First-principles data

We ran PBEsol on antiperovskite La3InO in Pm-3m (+0.75% uniaxial strain along [110]) and found that its lowest optical phonon at the zone centre (negative if imaginary) is 85.40 cm⁻¹.
We ran HSE06 on NbPd₂ in Immm (under biaxial strain of -3% in the (100) plane, other dimensions fixed) and found that its lowest optical phonon at the zone centre (negative if imaginary) is 157.5 cm⁻¹.
We ran PBEsol on LiFeF₆ in P312 and found that its lowest optical phonon at the zone centre (negative if imaginary) is 113.8 cm⁻¹.
When Mg2CdZnTe4 in P3m1 is calculated with PBEsol, the lowest optical phonon at the zone centre (negative if imaginary) is 23.44 cm⁻¹.
When MnZn₂CoSe₄ in P4̄2m (uniaxial strain ε = +0.75% along [001]) is calculated with HSE06, the lowest optical phonon at the zone centre (negative if imaginary) is 64.96 cm⁻¹.
When FePd2Cu in P4/mmm (+1.5% uniaxial strain along [001], other dimensions held) is calculated with PBEsol, the lowest optical phonon at the zone centre (negative if imaginary) is 104.9 cm⁻¹.
When laitakarite (Bi₄Se₂S) (under an applied pressure of 1.5 GPa) is calculated with r²SCAN+D3(BJ), the lowest optical phonon at the zone centre (negative if imaginary) is 27.08 cm⁻¹.
We ran r²SCAN on Au₂SnSTe₂ in P3m1 and found that its lowest optical phonon at the zone centre (negative if imaginary) is -98.28 cm⁻¹.
When V₃P in Pm3̄n is calculated with SevenNet-0 (machine-learned potential), the lowest optical phonon at the zone centre (negative if imaginary) is 138.6 cm⁻¹.
We ran PBEsol on W₅Fe in P4/mmm and found that its lowest optical phonon at the zone centre (negative if imaginary) is 85.87 cm⁻¹.
We ran PET-OMAD-S (machine-learned potential) on In₃Al₂AsSb₄ in R3m (in the In₃Ga₂AsSb₄ lattice) and found that its lowest optical phonon at the zone centre (negative if imaginary) is 27.45 cm⁻¹.
We ran MACE-MPA-0 (machine-learned potential) on KNaPH in P3m1 and found that its lowest optical phonon at the zone centre (negative if imaginary) is 79.08 cm⁻¹.
When Cd₃GeN in Pm3̄m is calculated with PET-OMat-S (machine-learned potential), the lowest optical phonon at the zone centre (negative if imaginary) is -37.40 cm⁻¹.
We ran r²SCAN on MgBeCd4Se2Te4 in C2 (+2% uniaxial strain along [010]) and found that its lowest optical phonon at the zone centre (negative if imaginary) is 35.39 cm⁻¹, its mean electronic relative permittivity is 6.753 and its long-wavelength refractive index (mean over directions) is 2.599.
We ran HSE06 on Heusler TiCu₂Al (+0.8% biaxial strain parallel to (001)) and found that its lowest optical phonon at the zone centre (negative if imaginary) is 145.1 cm⁻¹.
We ran r²SCAN on RbCsBr₂ in R3̄m and found that its lowest optical phonon at the zone centre (negative if imaginary) is 53.96 cm⁻¹, its mean electronic relative permittivity is 2.434, its long-wavelength refractive index (mean over directions) is 1.560 and its birefringence (extraordinary less ordinary index) is 0.003.